Computed values

* hexagonal FeAl6Ge2 (P-62m): r²SCAN compression modulus 93 GPa
* orthorhombic Y2Ni2Au (Cmmm): r²SCAN compression modulus 100 GPa
* hexagonal NbPtCu (P-6m2): r²SCAN compression modulus 224 GPa
* Ca2Pt4InGa3 (P-4m2): r²SCAN compression modulus 114 GPa